DFT results

Formula	Case	Method	Remark	Result
RuAl grain boundary (CsCl prototype, asymmetric tilt, rotation axis [110], rotation angle 70.5°, GB planes (0 0 1)/(-2 2 1))	-	r²SCAN	without spin, though a magnetic state lies lower	largest Voronoi-vertex distance to the nearest nucleus 2.12 angstrom
hydroxylated low-cristobalite SiO2(101) with 4.9 non-geminal silanols per nm²	etch step (*O)2SiF2 + H2O(g) → (*O)SiF2(OH) + *OH (H2O breaking the Si-O back bond; once the site has reacted with 1 HF), 1.63 nm² cell	HSE06-D3(BJ)//r2SCAN+rVV10	not checked against measurements	adsorption energy of the reactant in the initial state, negative when bound -0.69 eV; energy of the product relative to the separated reactants -0.12 eV; lowest reaction energy found among the sites, separated reactants to product -0.24 eV
HF-induced splitting of SiF3-OSi(OSiH3)3 (SiO2 model cluster) at its Si–O bond under aqueous conditions	3 further explicit waters, etchant at 1 mol/L, associative path	ωB97M-V/SMD//B3LYP-D4	this method missed its lab check	Gibbs free energy of the reactant complex relative to the separated reactants at 25 °C 27.7 kJ/mol; Gibbs free energy of the first transition state (Si-F bond formation and H transfer) relative to the separated reactants at 25 °C 30.4 kJ/mol; free energy of intermediate 1 (adduct) at 25 °C with respect to the separated reactants -8.9 kJ/mol; Gibbs free energy of TS2 (Si–O bond formation) relative to the separated reactants at 25 °C 10.1 kJ/mol; Gibbs energy ΔG of the 2nd intermediate (addition complex) relative to the infinitely separated reactants at 25 °C 0.8 kJ/mol; Gibbs free energy of the third intermediate (adduct) relative to the separated reactants at 25 °C -6.8 kJ/mol
PH3 on clean Si(100)-p(2×2) with buckled dimers	coverage 0.85 per nm², intact	r2SCAN+rVV10	-	q_ads (Bader, net) -0.01 e; VL shift upon adsorption -0.76 eV